First-principles data

Within LDA, CaTiO3 in P4mm is found to have a lowest zone-centre optic mode frequency (negative when imaginary) of 129.9 cm^-1, an average electronic part of the relative permittivity of 5.679, a n_avg (long-wavelength limit, mean over directions) of 2.383 and a Δn (ne − no) of -0.120. When CaTiO3 (perovskite, Pnma) is measured, the electronic permittivity is 6.3, the refractive index is 2.38 (at 589 nm, mean index) and the size of the birefringence is 0.017 (at 589 nm).